First-principles data

[PBEsol ΔSCF on r²SCAN+rVV10 geometries] a-HfO₂ (6.7 OH/nm²), surface O atom (bonded to 2 H and Hf; donating an H bond to F; 0.4 Å above the adsorbate-free surface's top heavy atom) beside intact adsorbed WF6, coverage = 0.84/nm2 (remark: its lab check passed, but had no case like this; one small patch, and a learned potential made the glass; partly dissociated, with a bond stretched by over 18%; a bond of the surface opens): O 1s core-electron binding energy (CEBE) from the adsorbate-free substrate's vacuum level on a scale anchored to one measured line = 538.73 eV, O 1s chemical shift referenced to the substrate's own O 1s line = 4.22 eV
[r²SCAN ΔSCF on r²SCAN+rVV10 geometries] α-cristobalite SiO2(101) with 4.9 single silanols per nm², O atom (in C6H15O3Si; bonded to C and Si; accepting an H bond from O; one of 3 alike) of the adsorbed product of the step O-H* + Si(OEt)4 → O-Si(OEt)3* + EtOH, coverage 0.61 per nm² (remark: its lab check passed, but had no case like this; the product may have lower forms): O 1s core-electron binding energy (CEBE) from the adsorbate-free substrate's vacuum level on a scale anchored to one measured line = 538.14 eV, O 1s chemical shift referenced to the substrate's own O 1s line = 0.16 eV, initial-state contribution to the O 1s core-level shift relative to the substrate peak = 0.23 eV, O 1s core-level shift from the substrate line (final-state part only) = -0.07 eV
[r²SCAN ΔSCF] monoclinic HfO2(001) between TiN(111) electrodes, O atom (bonded to 3 Hf at 2.03 to 2.57 Å and 1 Ti at 2.16 Å; 2.4 Å into the monoclinic HfO2(001) from the electrode's outer plane) in a stack (remark: atoms' shifts narrowly missed their lab check; one small model of the interface; the oxide's binding energies are probably too high): BE(O 1s) from the Fermi level after calibration against a single measured line = 530.81 eV
[HSE06 ΔSCF on r²SCAN+rVV10 geometries] bare α-Al2O3(0001), surface O atom (bonded to H and 3 Al; donating an H bond to O; 0.1 Å below the adsorbate-free surface's top heavy atom) beside reacted acetic acid (split into C2H3O2 (on Al) and H (on O)), coverage 0.73 per nm² (remark: other products may be lower): O 1s core-electron binding energy (CEBE) from the adsorbate-free substrate's vacuum level on a scale anchored to one measured line = 537.20 eV, O 1s chemical shift referenced to the substrate's own O 1s line = 1.96 eV
[PBEsol ΔSCF on r²SCAN+rVV10 geometries] pristine am-InGaZnO₄ surface, surface O atom (bonded to 2 Ga; 0.4 Å below the surface's top heavy atom) (remark: its lab check passed, but had no case like this; one small patch, and a learned potential made the glass): O 1s binding energy (referenced to the vacuum level, calibrated to one measured line) = 535.82 eV, O 1s chemical shift referenced to the substrate's own O 1s line = -0.27 eV
[r²SCAN ΔSCF on r²SCAN+rVV10 geometries] Ir(111) with a quarter monolayer of O adsorbed at fcc hollows in a (2×2) pattern, O atom (bonded to Mo) of intact adsorbed MoO2Cl2, coverage = 0.98/nm2 (remark: its lab check passed, but had no case like this; a bond of the surface opens): O 1s core-electron binding energy (CEBE) from EF on a scale anchored to one measured line = 529.71 eV
[r²SCAN ΔSCF on r²SCAN+rVV10 geometries] bare MgO(100), surface O atom (bonded to H and 5 Mg; donating 2 H bonds to O; 0.2 Å above the adsorbate-free surface's top heavy atom) beside reacted acetylacetone (enol) (split into C5H7O2 (on Mg) and H (on O)), coverage 0.71 per nm² (remark: other products may be lower): O 1s core-electron binding energy (CEBE) from the adsorbate-free substrate's vacuum level on a scale anchored to one measured line = 536.24 eV, O 1s chemical shift referenced to the substrate's own O 1s line = 2.37 eV, initial-state contribution to the O 1s core-level shift relative to the substrate peak = 1.84 eV, O 1s core-level shift from the substrate line (final-state part only) = 0.53 eV
[RPBE ΔSCF on r²SCAN+rVV10 geometries] Ru(0001) with a quarter monolayer of atomic oxygen adsorbed at hcp hollows in a (2×2) arrangement, O atom (bonded to C, and to Ru of the surface) of intact adsorbed MeCHO, coverage = 0.99/nm2: O 1s core-electron binding energy (CEBE) from EF on a scale anchored to one measured line = 531.97 eV
[HSE06 ΔSCF on r²SCAN+rVV10 geometries] bare tetragonal SrTiO3(001), SrO-ended, surface O atom (bonded to Ti and 4 Sr; level with the surface's top heavy atom; one of 8 alike) (remark: its lab check passed, but had no case like this; the real surface's full reconstruction is left out): O 1s binding energy (referenced to the vacuum level, calibrated to one measured line) = 531.55 eV, O 1s chemical shift referenced to the substrate's own O 1s line = 0.14 eV
[r²SCAN ΔSCF] amorphous SiO2 between TiN(001) electrodes with 1.7 more O per nm², O atom (bonded to 2 Si at 1.62 to 1.71 Å with an angle of 96°; 2.5 Å from the defect's centre; 3.8 Å into the amorphous SiO2 from the electrode's outer plane) at interstitial H (2.0 Å into the amorphous SiO2 from the electrode's outer plane) in a stack (remark: atoms' shifts narrowly missed their lab check; one small model of the interface; the oxide's binding energies are probably too high): BE(O 1s) from the Fermi level after calibration against a single measured line = 531.47 eV
[r²SCAN ΔSCF on HSE06 geometries] layer of (001)-oriented m-ZrO₂ with an amorphous SiO₂ underlayer, mean line of the regular O atoms inside the monoclinic ZrO2 in a stack (remark: one small model of the interface): core-level O 1s binding energy (from the valence band maximum of monoclinic ZrO2, calibrated to one measured line) = 527.89 eV
[r²SCAN ΔSCF on r²SCAN+rVV10 geometries] hydroxyl-covered monoclinic ZrO₂(-111) with a bridging OH density of 4.5 × 10¹⁴ cm⁻², O atom (bonded to Mo; accepting an H bond from O) of intact adsorbed MoO2Cl2, coverage = 0.75/nm2 (remark: its lab check passed, but had no case like this; a bond of the surface opens): O 1s core-electron binding energy (CEBE) from the adsorbate-free substrate's vacuum level on a scale anchored to one measured line = 535.64 eV, O 1s chemical shift referenced to the substrate's own O 1s line = 0.97 eV, initial-state contribution to the O 1s core-level shift relative to the substrate peak = 1.35 eV, O 1s core-level shift from the substrate line (final-state part only) = -0.38 eV
[PBEsol ΔSCF on r²SCAN+rVV10 geometries] (111) surface of TiN with a full oxygen overlayer where the next nitrogen layer would lie and hydrogen on every third oxygen atom, surface O atom (bonded to 3 Ti, and to Hf of the adsorbate; 0.1 Å above the adsorbate-free surface's top heavy atom) beside intact adsorbed HfF4, coverage = 1.08/nm2 (remark: its lab check passed, but had no case like this; an idealized termination): O 1s core-electron binding energy (CEBE) from EF on a scale anchored to one measured line = 530.94 eV
[r²SCAN ΔSCF] amorphous Al₂O₃ sandwiched between Mo(110) electrodes with 6.2 additional O atoms/nm², O atom (bonded to 3 Al at 1.76 to 2.03 Å; 2.7 Å from the defect's centre; 5.3 Å into the amorphous Al2O3 from the electrode's outer plane) at interstitial O (3.5 Å into the amorphous Al2O3 from the electrode's outer plane) in a stack (remark: atoms' shifts narrowly missed their lab check; one small model of the interface; the stack has a lower, rebuilt form; includes a wider rearrangement of the stack; the oxide's binding energies are probably too high): BE(O 1s) from the Fermi level after calibration against a single measured line = 531.63 eV
[r²SCAN ΔSCF on r²SCAN+rVV10 geometries] AlN(0001), with OH on three in four of the top Al atoms and H2O on the rest, surface O atom (bonded to H and Al; accepting an H bond from O; level with the surface's top heavy atom; one of 9 alike) (remark: its lab check passed, but had no case like this; the slab has an unscreened polarization field; the surface is metastable, as it has a lower form): O 1s binding energy (referenced to the vacuum level, calibrated to one measured line) = 536.32 eV
[r²SCAN ΔSCF on r²SCAN+rVV10 geometries] hydroxylated anatase TiO₂(001) slab with 4.7 terminally bound OH per nm² of surface, surface O atom (bonded to Ti, and to Ti of the adsorbate; 0.2 Å below the adsorbate-free surface's top heavy atom) beside the adsorbed product of the step O-H* + Ti(OiPr)4 → O-Ti(OiPr)3* + iPrOH, coverage = 0.78/nm2 (remark: its lab check passed, but had no case like this; the real surface's full reconstruction is left out; the product may have lower forms): O 1s core-electron binding energy (CEBE) from the adsorbate-free substrate's vacuum level on a scale anchored to one measured line = 535.26 eV, O 1s chemical shift referenced to the substrate's own O 1s line = -0.39 eV, initial-state contribution to the O 1s core-level shift relative to the substrate peak = -0.62 eV, O 1s core-level shift from the substrate line (final-state part only) = 0.23 eV